At the HSE level, a (110) slab of Ta₂AuAl (about 8 Å thick, with Ga for the outermost Al) shows a N(E) within ~0.2 eV of EF of 0.497 states/eV per atom. At the SG4 level, a Ca₂Sc₂Sb₂P(100) slab [I4/mmm] (12.1 Å film) shows a N(E) within ~0.2 eV of EF of 0.674 states/eV per atom. According to r²SCAN, FeSi-type PtAl has a N(E) within ~0.2 eV of EF of 0.197 states/eV per atom. At the TM level, the (110) surface of Ti2MoAu [Fm-3m] (4.5 Å film) shows a N(E) within ~0.2 eV of EF of 1.050 states/eV per atom. At the r²SCAN level, a Rh₂ZnIn₅(001) slab [P4₂/m] (3.6 Å film) shows a N(E) within ~0.2 eV of EF of 0.684 states/eV per atom. According to r2SCAN+SOC, a Ti₂Ru₄PtAl₃(11-20) slab [R3m] (6.4 Å film) has a N(E) within ~0.2 eV of EF of 0.595 states/eV per atom. At the GGA-PBEsol level, a Pd₈Zn₂As(001) slab [Immm] (6.6 Å film) shows a N(E) within ~0.2 eV of EF of 0.667 states/eV per atom. At the DFT-LDA level, TaPd₂Cu [P4/mmm] shows a N(E) within ~0.2 eV of EF of 0.581 states/eV per atom and a Fermi velocity averaged over the Fermi surface of 4.655 10⁵ m/s. According to HSE, a (100) slab of Ni₂AuZn (about 8 Å thick (on the ordered crystal's own axes), with Cu for the outermost Au) (remark: doubtful: the cells may be in different spin or electronic states, so their differences needn't come from the stated change) has a N(E) within ~0.2 eV of EF of 0.277 states/eV per atom. According to GAM, a ZrV₄Ru₅(110) slab [P4/mmm] (6.3 Å film) has a N(E) within ~0.2 eV of EF of 1.122 states/eV per atom. According to GGA-PBEsol, a Zr₃Se₄(001) slab [C2/m] (11.8 Å film) has a N(E) within ~0.2 eV of EF of 0.400 states/eV per atom. According to rev-vdW-DF2, the (0001) surface of Ru [R-3m] (10.7 Å film) has a N(E) within ~0.2 eV of EF of 1.104 states/eV per atom. At the GGA-PBEsol level, a (11-20) slab of TaCo₂NiSi₅ (about 8 Å thick (on the ordered crystal's own axes), with Pt for the outermost Co) shows a N(E) within ~0.2 eV of EF of 0.416 states/eV per atom. According to r²SCAN, a (110) slab of Zr₃RuO (about 9 Å thick (on the ordered crystal's own axes)) has a N(E) within ~0.2 eV of EF of 0.770 states/eV per atom. At the DFT-LDA level, copper dibromide (CuBr₂) [C2/m] shows a N(E) within ~0.2 eV of EF of 0.644 states/eV per atom and a Fermi velocity averaged over the Fermi surface of 3.662 10⁵ m/s. According to GGA-PBEsol, a Pd₈InGa₂(001) slab [Immm] (18.2 Å film) has a N(E) within ~0.2 eV of EF of 0.437 states/eV per atom. According to GGA-PBEsol, a LaPtGe₃(100) slab [I4mm] (6.7 Å film) has a N(E) within ~0.2 eV of EF of 0.520 states/eV per atom. According to HISS, a FeCo₄Ni₈(001) slab [C2/m] (10.1 Å film) (remark: doubtful: the cells may be in different spin or electronic states, so their differences needn't come from the stated change) has a N(E) within ~0.2 eV of EF of 0.238 states/eV per atom, a spin polarization near the Fermi level of -17.69 % and a largest on-site spin moment of 3.385 μB. According to BLYP, a (001) film of MgRuO4 (about 10 Å thick (on the ordered crystal's own axes)) (remark: doubtful: the cells may be in different spin or electronic states, so their differences needn't come from the stated change) has a N(E) within ~0.2 eV of EF of 0.668 states/eV per atom. At the DFT-LDA level, a (001) slab of NiCuTe (about 12 Å thick (on the ordered crystal's own axes), with Ag for the outermost Cu) shows a N(E) within ~0.2 eV of EF of 0.739 states/eV per atom. At the GGA-PBEsol level, Ba₂Cu₃Se₂O₂ [I4/mmm] shows a N(E) within ~0.2 eV of EF of 0.243 states/eV per atom, a Voigt–Reuss–Hill shear modulus of 38.61 GPa, an isotropic Young's modulus in the Voigt–Reuss–Hill (VRH) scheme of 98.08 GPa, an elastic constant C11 of 144.6 GPa, an elastic constant C12 of 55.85 GPa and an elastic constant C13 of 43.58 GPa. According to BEEF-vdW, a TaRh₂(100) slab [Cmmm] (5.8 Å film) has a N(E) within ~0.2 eV of EF of 0.657 states/eV per atom. At the HSE level, a Pd₂CuSn₄(10-11) slab [R-3m] (11.0 Å film) (remark: doubtful) shows a N(E) within ~0.2 eV of EF of 0.271 states/eV per atom. According to r²SCAN, a ScNi₂Zn(110) slab [P4/mmm] (11.0 Å film) has a N(E) within ~0.2 eV of EF of 0.448 states/eV per atom. According to r²SCAN, the (110) surface of RhZn [Pm-3m] (14.7 Å film) (remark: doubtful: the k-mesh, or the interpolation on it, may be too coarse) has a N(E) within ~0.2 eV of EF of 0.650 states/eV per atom. At the BLYP+SOC level, Rh4NiZn [C2/m] shows a N(E) within ~0.2 eV of EF of 1.464 states/eV per atom. At the r²SCAN level, the (110) surface of Fe2PtAl3 [P4/mmm] (8.2 Å film) shows a N(E) within ~0.2 eV of EF of 0.546 states/eV per atom, a spin polarization near the Fermi level of -28.65 % and a largest on-site spin moment of 2.515 μB. According to r²SCAN, a TiCoNiZn(110) slab [F-43m] (10.2 Å film) has a N(E) within ~0.2 eV of EF of 0.655 states/eV per atom. According to optB88-vdW, a (10-10) slab of Zr₆AlAs₂ (about 13 Å thick (on the ordered crystal's own axes), with Hf for the outermost Zr) has a N(E) within ~0.2 eV of EF of 0.945 states/eV per atom. According to r²SCAN, the (10-10) surface of MgAu2Ga [P63/mmc] (3.8 Å film) (remark: doubtful) has a N(E) within ~0.2 eV of EF of 0.322 states/eV per atom. According to r2SCAN+D3(BJ)-ATM, a MgLaSc₂Pd₄(11-20) slab [R-3m] (6.8 Å film) has a N(E) within ~0.2 eV of EF of 0.620 states/eV per atom. According to r2SCAN+SOC, La3Zn2 [I4/mmm] has a N(E) within ~0.2 eV of EF of 0.974 states/eV per atom.